crystal, space group, system, theory, result
Sn3Sb2Se6, P-31m, applied [11-20]–[0001] shear of +0.75%, r2SCAN, density of states within about 0.4 eV of the Fermi energy 0.138 states/eV per atom; energy difference ΔE with respect to the unstrained lattice 0.130 meV/atom; shear stress τ 0.194 GPa
La6Sn3Se2, I4/mmm, -, TASK, density of states within about 0.4 eV of the Fermi energy 0.409 states/eV per atom
In6PN2Sb3, Cm, -, N12, density of states within about 0.4 eV of the Fermi energy 0.214 states/eV per atom
HfZr2Pd4As4, Pm, -, TPSS, density of states within about 0.4 eV of the Fermi energy 0.239 states/eV per atom
WRe3P6Sb2, Cm, -, WC, density of states within about 0.4 eV of the Fermi energy 0.336 states/eV per atom
Hf3Te2Se, C2/m, on the lattice of Ti3Te2Se, rev-vdW-DF2, density of states within about 0.4 eV of the Fermi energy 0.524 states/eV per atom
La2BiTe, Cmme, -0.75% biaxial strain parallel to (001), PBEsol, density of states within about 0.4 eV of the Fermi energy 0.519 states/eV per atom; energy difference ΔE with respect to the unstrained lattice 1.243 meV/atom; average of the two in-plane principal stresses (tension taken as positive) -0.781 GPa
ordered Sn0.375Si0.625C, P3m1, -, HSE06, density of states within about 0.4 eV of the Fermi energy 0.146 states/eV per atom
ordered Ta0.5Nb0.5NiSi, Pmn21, external pressure of 8 GPa, r2SCAN, density of states within about 0.4 eV of the Fermi energy 0.543 states/eV per atom
BaGd2Se3, C2/m, "(100) plane strained biaxially by +1.6%, remaining dimensions unchanged", PBEsol, density of states within about 0.4 eV of the Fermi energy 1.912 states/eV per atom; largest local magnetic moment (spin contribution) 6.885 μB; energy difference ΔE with respect to the unstrained lattice 6.372 meV/atom; average of the two in-plane principal stresses (tension taken as positive) 2.216 GPa
ZrIrAs, P-43m, -, r²SCAN+SOC, density of states within about 0.4 eV of the Fermi energy 0.487 states/eV per atom
BaSrPdAg3Ga4, I212121, "+4.5% uniaxial deformation along [001], cell otherwise fixed", HSE06, "density of states within about 0.4 eV of the Fermi energy 0.452 states/eV per atom; energy difference ΔE with respect to the unstrained lattice 8.545 meV/atom; uniaxial stress (+ tensile, − compressive) 2.452 GPa"
Ba4BiO6, R-3c, +2.4% biaxial strain parallel to (10-10), BLYP, density of states within about 0.4 eV of the Fermi energy 0.236 states/eV per atom
TiNbMoCu, Pmmm, -, LDA, density of states within about 0.4 eV of the Fermi energy 0.892 states/eV per atom
Ta2Pd2GeSi, Pmc21, -, HSEsol, density of states within about 0.4 eV of the Fermi energy 0.397 states/eV per atom
Ti3VAl2N2, P-6m2, -, PBEsol, density of states within about 0.4 eV of the Fermi energy 0.498 states/eV per atom; energy relative to the ordered P3m1 structure 0.178 meV/atom
Zr4In2AlGa, Cmmm, +2% biaxial strain in the (001) plane, r²SCAN+D3(BJ), density of states within about 0.4 eV of the Fermi energy 0.611 states/eV per atom; energy difference ΔE with respect to the unstrained lattice 11.23 meV/atom; average of the two in-plane principal stresses (tension taken as positive) 4.209 GPa
Pd7GeSi6, P4/mmm, -, r2SCAN, density of states within about 0.4 eV of the Fermi energy 0.336 states/eV per atom
NpNi2Ge2, P4/mmm, uniaxial strain ε = +1.5% along [001], PBEsol, density of states within about 0.4 eV of the Fermi energy 1.777 states/eV per atom; largest local magnetic moment (spin contribution) 3.577 μB
FeRu3, I4/mmm, -, r2SCAN, density of states within about 0.4 eV of the Fermi energy 1.040 states/eV per atom; largest local magnetic moment (spin contribution) 2.929 μB; element-resolved orbital moment for the most magnetic element 0.048 μB
Mg4Ag2Au4InHg, P2/m, -, AM05, density of states within about 0.4 eV of the Fermi energy 0.256 states/eV per atom
Hf2ZrW3N6, P-62m, -, MS-B86bl, density of states within about 0.4 eV of the Fermi energy 0.185 states/eV per atom
Sc8Fe3RuPd4, I4/mmm, uniaxial strain ε = +0.5% along [001], r2SCAN, "density of states within about 0.4 eV of the Fermi energy 0.331 states/eV per atom; energy difference ΔE with respect to the unstrained lattice 0.176 meV/atom; uniaxial stress (+ tensile, − compressive) 0.901 GPa"
Hf2IrPdSi2, P21/c, -, optPBE-vdW, density of states within about 0.4 eV of the Fermi energy 0.459 states/eV per atom
TiMo3Se6Te2, Imm2, -, vdW-DF-cx, density of states within about 0.4 eV of the Fermi energy 0.465 states/eV per atom
Cr2VNb2N5, P1, Cm-ordered, PBEsol, density of states within about 0.4 eV of the Fermi energy 0.610 states/eV per atom; spin polarization ratio near the Fermi energy 23.09 %; largest local magnetic moment (spin contribution) 2.077 μB; energy relative to the ordered C2/m structure 13.07 meV/atom
orthorhombic URe2, -, -, HSE06, density of states within about 0.4 eV of the Fermi energy 0.957 states/eV per atom
UPdSb2, P4/nmm, -, r2SCAN, density of states within about 0.4 eV of the Fermi energy 1.150 states/eV per atom; largest local magnetic moment (spin contribution) 2.315 μB
CrNi3As2, Ibam, -, PBEsol, density of states within about 0.4 eV of the Fermi energy 0.909 states/eV per atom; spin polarization ratio near the Fermi energy -1.16 %; largest local magnetic moment (spin contribution) 0.229 μB
Hf3Co2Ru2Si5, Pmm2, -, PBEsol, density of states within about 0.4 eV of the Fermi energy 0.497 states/eV per atom
Y6Au4AlGa, Pmmm, -, PBEsol, density of states within about 0.4 eV of the Fermi energy 0.636 states/eV per atom; energy relative to the ordered I4/mmm structure -3.186 meV/atom
TaNb2Si6, I212121, I212121 order with 33% unlike pairs, r²SCAN+rVV10, density of states within about 0.4 eV of the Fermi energy 0.296 states/eV per atom; energy relative to the ordered C222 structure 0.090 meV/atom